Computed values

La2O3 (P-4m2, tetragonal) by SevenNet-l3i5 (machine-learned potential) → second-order elastic constant C44 23.10 GPa, Poisson's ratio (Voigt–Reuss–Hill average) 0.334, longitudinal acoustic velocity (polycrystalline average) 5.075 km/s, isotropic aggregate VS 2.534 km/s, Debye temperature derived from elastic moduli 318.3 K [measured: La2O3 (P-3m1): Debye temperature = 433 K]
Mg2LiIr3In2 (P-4m2) by MACE-MPA-0 (machine-learned potential) → second-order elastic constant C44 78.65 GPa
Ga4AlSbAs4 (I-4m2, tetragonal) by SevenNet-l3i5 (machine-learned potential) → second-order elastic constant C44 33.46 GPa, Poisson's ratio (Voigt–Reuss–Hill average) 0.294, Vickers hardness predicted by an empirical model 4.137 GPa, longitudinal acoustic velocity (polycrystalline average) 4.403 km/s, isotropic aggregate VS 2.376 km/s, Debye temperature derived from elastic moduli 270.5 K
Mn2Fe2CoNi3 (P4mm, tetragonal) by MEAM (force field) → second-order elastic constant C44 76.03 GPa, Poisson's ratio (Voigt–Reuss–Hill average) 0.338, longitudinal acoustic velocity (polycrystalline average) 5.628 km/s, isotropic aggregate VS 2.782 km/s, Debye temperature derived from elastic moduli 411.4 K
TiNbCoAl5 (P4/mmm) by SevenNet-l3i5 (machine-learned potential) → second-order elastic constant C44 42.75 GPa, Poisson's ratio (Voigt–Reuss–Hill average) 0.385, longitudinal acoustic velocity (polycrystalline average) 6.022 km/s, isotropic aggregate VS 2.601 km/s, Debye temperature derived from elastic moduli 352.6 K
MnNi2 (P-3m1) by PET-OMat-S (machine-learned potential) → second-order elastic constant C44 81.00 GPa, Poisson's ratio (Voigt–Reuss–Hill average) 0.283, longitudinal acoustic velocity (polycrystalline average) 5.807 km/s, isotropic aggregate VS 3.196 km/s, Debye temperature derived from elastic moduli 480.5 K
InGaAlN3 (P3m1, trigonal) by PET-OMat-S (machine-learned potential) → second-order elastic constant C44 104.7 GPa, Poisson's ratio (Voigt–Reuss–Hill average) 0.241, longitudinal acoustic velocity (polycrystalline average) 7.245 km/s, isotropic aggregate VS 4.234 km/s, Debye temperature derived from elastic moduli 640.6 K
Ru2IrNi2Al5 (P4mm) by MACE-MPA-0 (machine-learned potential) → second-order elastic constant C44 111.2 GPa
Ni3B (R-3c, rhombohedral) by SevenNet-0 (machine-learned potential) → second-order elastic constant C44 44.84 GPa
Sn2CGe (P-4m2, tetragonal) by PET-OMat-S (machine-learned potential) → second-order elastic constant C44 42.50 GPa, Poisson's ratio (Voigt–Reuss–Hill average) 0.292, Vickers hardness predicted by an empirical model 4.796 GPa, longitudinal acoustic velocity (polycrystalline average) 4.279 km/s, isotropic aggregate VS 2.319 km/s, Debye temperature derived from elastic moduli 272.3 K
ordered Hf0.375Zr0.625N (P3m1, trigonal) by MACE-MPA-0 (machine-learned potential) → second-order elastic constant C44 120.8 GPa, Poisson's ratio (Voigt–Reuss–Hill average) 0.252, longitudinal acoustic velocity (polycrystalline average) 6.793 km/s, isotropic aggregate VS 3.913 km/s, Debye temperature derived from elastic moduli 564.5 K
TaCrAlC (P63mc, hexagonal) by MACE-MPA-0 (machine-learned potential) → second-order elastic constant C44 126.0 GPa, Poisson's ratio (Voigt–Reuss–Hill average) 0.250, longitudinal acoustic velocity (polycrystalline average) 6.336 km/s, isotropic aggregate VS 3.658 km/s, Debye temperature derived from elastic moduli 514.7 K
Be (P63/mmc, hexagonal) by SevenNet-l3i5 (machine-learned potential) → second-order elastic constant C44 66.84 GPa, Poisson's ratio (Voigt–Reuss–Hill average) 0.301, longitudinal acoustic velocity (polycrystalline average) 10.74 km/s, isotropic aggregate VS 5.730 km/s, Debye temperature derived from elastic moduli 955.1 K [measured: C44 = 163 GPa (hexagonal, single crystal, 298 K, adiabatic), Poisson's ratio = 0.05 (293 K), longitudinal speed of sound = 12890 m/s, or 12.89 km/s (293 K), transverse speed of sound = 8880 m/s, or 8.88 km/s (293 K), Debye temperature = 1000 K (calorimetric, specific heat)]
B2 ScCd (Pm-3m) by DFT-r2SCAN → second-order elastic constant C44 63.63 GPa, Poisson's ratio (Voigt–Reuss–Hill average) 0.285, longitudinal acoustic velocity (polycrystalline average) 4.539 km/s, isotropic aggregate VS 2.489 km/s, Debye temperature derived from elastic moduli 295.6 K
In3GaSe2S2 (P3m1, trigonal) by MACE-MPA-0+D3(BJ) (machine-learned potential) → second-order elastic constant C44 11.57 GPa, Poisson's ratio (Voigt–Reuss–Hill average) 0.262
ordered Sc0.5Ga0.5N (P3m1, trigonal), on the lattice of ScAlN2 by PET-MAD-S 1.6 (machine-learned potential) → second-order elastic constant C44 55.11 GPa
Ga2NP (P3m1, trigonal) by DFT-PBEsol → second-order elastic constant C44 51.58 GPa
YSc2Ga2N5 (R-3m, rhombohedral) by MACE-MPA-0 (machine-learned potential) → second-order elastic constant C44 77.04 GPa, Poisson's ratio (Voigt–Reuss–Hill average) 0.303, longitudinal acoustic velocity (polycrystalline average) 7.170 km/s, isotropic aggregate VS 3.811 km/s, Debye temperature derived from elastic moduli 564.1 K
BaAl2HfO6 (P4/mmm, tetragonal) by MACE-MPA-0 (machine-learned potential) → second-order elastic constant C44 94.06 GPa, Poisson's ratio (Voigt–Reuss–Hill average) 0.286, longitudinal acoustic velocity (polycrystalline average) 6.481 km/s, isotropic aggregate VS 3.549 km/s, Debye temperature derived from elastic moduli 532.2 K
GeSSe (P3m1, trigonal) by DFT (LDA) → second-order elastic constant C44 11.47 GPa
Ca2CdZnO4 (P4/mmm, tetragonal) by SevenNet-0 (machine-learned potential) → second-order elastic constant C44 60.68 GPa
ordered In0.8Al0.2P (R3m, rhombohedral) by GFN1-xTB (tight binding) → second-order elastic constant C44 23.86 GPa, Poisson's ratio (Voigt–Reuss–Hill average) 0.326, Vickers hardness predicted by an empirical model 4.024 GPa, longitudinal acoustic velocity (polycrystalline average) 4.961 km/s, isotropic aggregate VS 2.523 km/s, Debye temperature derived from elastic moduli 286.2 K
LiNbCl6 (R-3, rhombohedral) by SevenNet-l3i5 (machine-learned potential) → second-order elastic constant C44 7.42 GPa, Poisson's ratio (Voigt–Reuss–Hill average) 0.200, longitudinal acoustic velocity (polycrystalline average) 2.778 km/s, isotropic aggregate VS 1.701 km/s, Debye temperature derived from elastic moduli 188.8 K
HfTi2Nb2N5 (R3m, rhombohedral) by SevenNet-0 (machine-learned potential) → second-order elastic constant C44 149.5 GPa, Poisson's ratio (Voigt–Reuss–Hill average) 0.346, longitudinal acoustic velocity (polycrystalline average) 6.900 km/s, isotropic aggregate VS 3.345 km/s, Debye temperature derived from elastic moduli 509.0 K
VGe2Sb (R3m, rhombohedral) by PET-OMAD-S (machine-learned potential) → second-order elastic constant C44 30.11 GPa
IrPd3 (P-6m2, hexagonal) by SevenNet-l3i5 (machine-learned potential) → second-order elastic constant C44 51.35 GPa
ordered CuCl0.5Br0.5 (P3m1, trigonal) by SevenNet-l3i5 (machine-learned potential) → second-order elastic constant C44 8.97 GPa
ordered In0.5Ga0.5Te (R3m, rhombohedral) by PBE+D3(BJ) → second-order elastic constant C44 12.68 GPa
In3Sb2As (I-4m2) by PET-OMAD-S (machine-learned potential) → second-order elastic constant C44 29.31 GPa, Poisson's ratio (Voigt–Reuss–Hill average) 0.295, Vickers hardness predicted by an empirical model 3.267 GPa, longitudinal acoustic velocity (polycrystalline average) 3.624 km/s, isotropic aggregate VS 1.955 km/s, Debye temperature derived from elastic moduli 203.8 K
In4GaAl3N8 (P3m1) by PET-OMAD-S (machine-learned potential) → second-order elastic constant C44 58.01 GPa, Poisson's ratio (Voigt–Reuss–Hill average) 0.307, Vickers hardness predicted by an empirical model 10.54 GPa, longitudinal acoustic velocity (polycrystalline average) 6.602 km/s, isotropic aggregate VS 3.486 km/s, Debye temperature derived from elastic moduli 492.9 K
Heusler LiIrGa2 by DFT-r2SCAN → second-order elastic constant C44 91.54 GPa, Poisson's ratio (Voigt–Reuss–Hill average) 0.360
wurtzite InP (P63mc, hexagonal) by GFN1-xTB (tight binding) → second-order elastic constant C44 20.33 GPa, Poisson's ratio (Voigt–Reuss–Hill average) 0.332, Vickers hardness predicted by an empirical model 3.858 GPa, longitudinal acoustic velocity (polycrystalline average) 4.737 km/s, isotropic aggregate VS 2.374 km/s, Debye temperature derived from elastic moduli 265.2 K [measured: InP (F-43m): Poisson's ratio = 0.36, microindentation hardness = 540 kgf/mm², longitudinal speed of sound = 4.99 km/s; InP (zincblende, F-43m): transverse speed of sound = 3.103 km/s (300 K, one of two shear modes), Debye temperature = 420 K (273 K, calorimetric)]